When LaScZn17 intermetallic in No. 160 is calculated with r²SCAN, the free-carrier plasma energy without interband screening is 4.14 eV, the unscreened plasma energy (minimum over polarisation directions) is 4.06 eV, the first (lowest) plasmon energy is 12.51 eV, the solar energy absorption of an opaque layer is 34 %, the visible transmittance T_vis at a film thickness of 10 nm is 12 % and the hyperbolic bandwidth is 0.00 eV.
When B27-TiB is calculated with r²SCAN, the free-carrier plasma energy without interband screening is 4.47 eV, the unscreened plasma energy (minimum over polarisation directions) is 3.35 eV, the first (lowest) plasmon energy is 9.83 eV, the solar energy absorption of an opaque layer is 49 %, the visible transmittance T_vis at a film thickness of 10 nm is 26 % and the hyperbolic bandwidth is 0.00 eV.